DFT results

compound & space group & system & method & smallest aluminum–nitrogen separation at maximum stress between atoms that were neighbours at zero strain [Å] & largest separation of initially neighbouring aluminum and nitrogen atoms at the highest stress reached [Å] \\
\hline
AlN (aluminum nitride) & P6$_{3}$mc & WZ, (10$\bar{1}$0)[$\bar{1}$2$\bar{1}$0] shear loading, other σ$_{ij}$ = 0 & r2SCAN meta-GGA & 1.86 & 1.93 \\